Simulation summary

We ran r²SCAN on Li2CdAl (space group F-43m) and found that its polarised reflectance contrast ΔR at 250 nm is 0 points.